Computed values

At the r2SCAN+rVV10 level, GeNaPrS$_{2}$Te (space group P3m1) (remark: 4f moments left out) shows a magnetic moment of 0.00 Bohr magnetons per atom.
At the r2SCAN meta-GGA level, Al$_{3}$Re$_{4}$ (space group R$\bar{3}$) shows an E$_{f}$ of -0.04 eV/atom.
According to Boltzmann equation in r2SCAN, Sc$_{3}$Se$_{4}$Te$_{2}$Tl$_{3}$ (space group C2/m) (temperature: 300) has a mean relative phonon linewidth at 300 K (BTE, r2SCAN) of 10.70 %.
According to r2SCAN meta-GGA, t-O$_{2}$Zr has an E$_{f}$ of -3.71 eV/atom. Experimentally, O2Zr (phase not stated) has a formation enthalpy of -260 kcal/mol.
At the r2SCAN+rVV10 level, Br$_{2}$ClNa (space group Pnma) shows a magnetic moment of 0.00 Bohr magnetons per atom.
According to r2SCAN+rVV10, BiLa$_{4}$PdSe$_{3}$ (11$\bar{2}$0) (space group R3m) has a work function of 2.51 eV.
At the an optimally tuned hybrid (PBE-based) level, BN$_{2}$OP (space group Cc) shows a calculated lowest direct band gap minus fundamental band gap from the optimally tuned hybrid of 0.05 eV, a tuned SR EXX fraction of 30.0 % and a spread Ω of the Wannier function used in the optimal tuning of 1.14 Å².
At the an index that was given by hand level, BFeW (space group Pnma) (gap: HSE06) (remark: with an index that was given by hand) shows a best focus (BF) difference between two pitches on the photomask of 12.0 nm, a thickness for OD 3 at 193 nm of 47 nm, an image contrast of the mask's dense lines of 91.7 %, a real part of the film's complex refractive index at 193 nm of 1.16 and an optical constant k of the film at 193 nm of 2.37.
At the r2SCAN meta-GGA level, HgTaO3 (space group P-4c2) shows a volumetric mass density of 9.42 g/cm^3, a decomposition energy ΔE$_{d}$ (compound minus competing phases) of -43 meV/atom and a cohesive energy (E$_{coh}$) of 5.70 eV/atom.
At the r2SCAN meta-GGA level, Cs5Ta2Nb3O10F10 (space group Pc) (remark: without LO-TO splitting) shows a top zone-centre optical mode of 946 cm⁻¹.
According to r2SCAN+rVV10, SbAsO4 (space group C2/c) has a magnetic moment of 0.00 Bohr magnetons per atom.
At the r2SCAN+rVV10 level, Hg$_{2}$Se$_{4}$Si (space group I$\bar{4}$) shows a magnetic moment of 0.00 Bohr magnetons per atom.
According to DFT-LDA, the (0001) surface of Sr2BeAl (space group R3m) has a surface formation energy of 0.28 J/m².
According to r2SCAN meta-GGA, the (112) surface of LaPt2Si2 (space group I4/mmm) has a surface formation energy of 1.21 J/m².
According to r2SCAN+rVV10, CsDySb$_{2}$Se$_{4}$Te (space group Pnma) has a volume per atom of 31.9 A^3/atom.
At the r2SCAN+rVV10 level, ordered Cd$_{0.5}$Zn$_{0.5}$Sb$_{2}$ (space group P2$_{1}$2$_{1}$2$_{1}$) shows a BTE-calculated LTC along the a axis at 300 K using r2SCAN of 3.48 W m-1 K-1, a component of the lattice thermal conductivity tensor along b at 300 K (DFT-r2SCAN, BTE) of 3.52 W m-1 K-1, a κ$_{L}$ along c at 300 K (r2SCAN-BTE) of 2.76 W m-1 K-1, a phonon mean-free-path at a normalised accumulated thermal conductivity of 0.5 at 300 K (Peierls–Boltzmann equation, r²SCAN) of 165.4 nm, an average lattice thermal conductivity κ$_{L}$ at 300 K without isotope scattering (Boltzmann transport equation, r2SCAN) of 3.29 W m-1 K-1 and a four-phonon (4ph) share of scattering among the phonons responsible for heat transport at 300 K from the Peierls–Boltzmann equation in r2SCAN of 11.4 %.